DFT results

With LAK on r2SCAN geometries, we obtain for a Ga atom (bonded to 3 O; to 4 O without the defect; 2.76 Å from the defect) at an O vacancy (charge +2; the missing O was bonded to 2 Ga and 1 Zn; nearest metals Ga at 2.3 Å, Ga at 2.8 Å, Zn at 3.4 Å and In at 4.0 Å) in InGaZnO$_4$ in a low-density amorphous state at 5.24 g/cm³ (remark: such values missed their lab check; a learned potential made the glass) a C_Q (e²qQ/h) of ⁷¹Ga of 60.6 MHz.
Calculations on the reaction Mo((CH3)3CN)(NH2)* → Mo((CH3)3CN)* + NH2* on Mo/N-terminated β-Mo2N(001) with harmonic transition-state theory on optB88-vdW//rev-vdW-DF2 (remark: the same calculation in rev-vdW-DF2 missed its lab check on barriers; the program warned about an electronic state) yield a log10(k$_1$/s⁻¹), forward step, T = 200 °C of -0.7, a log10(k$_1$/s⁻¹), forward step, T = 300 °C of 1.7, a log10(k$_1$/s⁻¹), forward step, T = 400 °C of 3.5 and a common logarithm of the rate constant of the back reaction in s⁻¹ per site, at 300 °C and unit coverages of 11.4.
With r²SCAN, we obtain for an O atom (bonded to 1 Ga and 3 Zn; 3.44 Å from the defect) at interstitial H (charge -1; as a hydroxyl; nearest metals Ga at 2.2 Å, Ga at 2.4 Å, Zn at 2.4 Å, Zn at 2.6 Å and Zn at 2.7 Å) in non-crystalline Ga-Zn oxide of metal composition Ga:Zn = 1:1 (remark: not checked against measurements; a learned potential made the glass; metals trap two of the electrons, and in HSE06 such forms are almost never as stable as charge +1; includes a lasting rearrangement of the glass; without the cell's charged background, about 0.2 eV higher per unit of positive charge; with the core hole its sign may differ) an initial-state O 1s core-level binding energy shift relative to the O average in the defect-free film of -0.01 eV and an O 1s BE shift (initial state only, same atom, defective minus pristine) of 0.00 eV.
With HSE06 + Boltzmann transport with a constant relaxation time, we obtain for Li2RhAl (F-43m) (r2SCAN structure) (remark: the same calculation in r2SCAN missed its lab check on Hall coefficients for a constant mean free path; the mean Hall coefficient's sign depends on the scattering that is assumed) an ordinary Hall effect (OHE) coefficient at 295 K (weak field, negative for electrons) of 0.100 ×10⁻¹⁰ m³/C.
Calculations on the unimolecular decomposition of the free TiCl(OH) cation to Cl + Ti(OH)⁺ with ωB97M-V//ωB97X-D3(BJ) (remark: not checked against measurements) yield a dissociation energy at 0 K of 4.12 eV.
With r2SCAN ΔSCF on r2SCAN+rVV10 geometries, we obtain for an N atom (in C3H10AlN; bonded to 3 C and Al) of reacted AlH3(NMe3) (split into C3H11AlN (on Ni and Si) and H (on Si)) on bare, unpassivated NiSi(010) (space group No. 62, Pnma setting, b shortest) (adsorbed at a surface density of 0.89 × 10¹⁴ per cm²) (remark: its lab check passed, but had no case like this; the thin slab distorts; the surface is metastable, as it has a lower form; other products may be lower; the hole is probably overscreened in this small cell) a N 1s core-electron binding energy (CEBE) from E$_F$ on a scale anchored to one measured line of 401.42 eV.
Calculations on amorphous In-Ga oxide (In:Ga = 2:1) with r²SCAN (remark: a learned potential made the glass) yield a fraction of In atoms with coordination number 4 of 3 %, a fraction of In atoms with coordination number 5 of 33 %, a fraction of In atoms with coordination number 6 of 60 % and a fraction of In atoms with coordination number 7 of 5 %.
Calculations on the intermediate in the aqueous cleavage of the Si-O bond of Si(OSi(OH)3)2(OH)-OSi(OH)3 (a cluster model of SiO2) by HF (3 further explicit waters, etchant at 1 mol/L, associative path; at this point: adduct) with ωB97M-V/SMD//B3LYP-D4 yield a Si–O(leaving group) Wiberg bond index of 0.65, an IAO atomic charge at the Si centre of 1.92 e, a net atomic charge of the leaving O from IAO population analysis of -1.02 e and a Wiberg bond order (WBO) of the new silicon–fluorine bond of 0.41.
Calculations on the model's 3 C atoms bonded to three Si and one O in the 4H-SiC in a stack of nitrided SiO2 on the polar faces of 4H-SiC with PBEsol on HSE06 geometries (remark: atoms' shifts narrowly missed their lab check; one small model of the interface) yield a mean initial-state C 1s binding-energy shift (relative to the mean line inside the 4H-SiC) of 2.05 eV, a lowest initial-state C 1s binding-energy shift (relative to the mean line inside the 4H-SiC) of 1.97 eV and a highest initial-state C 1s binding-energy shift (relative to the mean line inside the 4H-SiC) of 2.18 eV.
Calculations on a surface Si atom (bonded to 2 Si and 4 Ti, and to B of the adsorbate; level with the adsorbate-free surface's top heavy atom) beside intact adsorbed BF3 on bare TiSi$_2$ (001) substrate (C54 phase) (adsorbed at a surface density of 0.64 × 10¹⁴ per cm²) with PBEsol ΔSCF on r2SCAN+rVV10 geometries (remark: its lab check passed, but had no case like this; the thin slab distorts; the surface is metastable, as it has a lower form) yield a Si 2p3/2 core-electron binding energy (CEBE) from E$_F$ on a scale anchored to one measured line of 99.01 eV and a ΔE$_B$(Si 2p3/2) relative to the substrate line of -0.15 eV.
With r2SCAN+rVV10, we obtain for an isolated slab of 6 cation layers cleaved from bulk brookite TiO$_2$ parallel to (100) (planes indexed in a 9.2 × 5.4 × 5.1 Å lattice, strained by +2% along both in-plane axes, bare surfaces) (remark: not checked against measurements) an effective coordination number (ECoN) of cation layer 1, counted from the surface (average of the two surfaces) of 4.3, an effective coordination number (ECoN) of cation layer 2, counted from the surface (average of the two surfaces) of 5.9 and an effective coordination number (ECoN) of cation layer 3, counted from the surface (average of the two surfaces) of 5.8.
With r2SCAN-D4//ωB97X-D3(BJ), we obtain for the Br-loss channel forming SiF$_2$Br⁻ in DEA to gaseous SiF$_2$Br$_2$ (remark: not checked against measurements) a thermochemical threshold at 0 K of 1.48 eV.
With DD-RSH-CAM, we obtain for an aluminum interstitial defect ($\mathrm{Al_{i}}$) in α-quartz silica (remark: a lower state may be missing; a further charge may be stable; this method missed its lab check) a highest thermodynamically stable charge state of 3 e.
Calculations on a free-standing (211) slab of antipolar orthorhombic (Pbca) ZrO$_2$ with 5 cation layers (Miller indices referred to a 10.1 × 5.3 × 5.1 Å cell, 4 H$_2$O adsorbed per 91 Å² surface cell on each side) with r2SCAN+rVV10 (remark: not checked against measurements) yield a ⟨M–OH⟩ bond length for surface OH shared by 2 metal centers of 2.23 angstrom, a mean QTAIM charge of surface OH with 2 nearest-neighbour cations of -0.70 e, an average bond length of surface H$_2$O bonded to 1 metal atom of 2.32 angstrom and a mean Bader charge q$_B$ of surface H$_2$O ligands bound to 1 metal centre of 0.01 e.
With DFT-LDA, we obtain for HfO$_2$ (Pca2₁) doped with Zr at 25% of the cation sublattice (stress-free, one Hf$_{24}$Zr$_8$O$_{64}$ SQS, monodomain, 1 = long axis, 3 = polarization direction with fluorite as the nonpolar reference) (remark: not checked against measurements) a piezoelectric coefficient e$_{33}$ of -1.54 C m⁻², a piezoelectric coefficient e$_{31}$ of -1.25 C m⁻², a piezoelectric coefficient e$_{32}$ of -1.44 C m⁻², a piezoelectric coefficient e$_{15}$ of -0.17 C m⁻² and a piezoelectric coefficient e$_{24}$ of 0.73 C m⁻².
With rev-vdW-DF2//r2SCAN+rVV10, we obtain for the reaction Mo(C6H6)2 → C12H11Mo* + H* (by C-H scission, on the surface's metal atoms) at a full inhibitor layer of butanethiol (bound by BuSH → C4H9S* + ½ H2; 5.6 per nm²) on clean TiN(100) surface (A = 1.78 nm² per cell) (remark: not checked against measurements; from a constrained structure, not a true saddle; its electronic state is in doubt; the inhibitors move aside, over an unknown barrier; the reference layer relaxed to a lower form) a barrier height measured from the adsorbed state of 7.18 eV.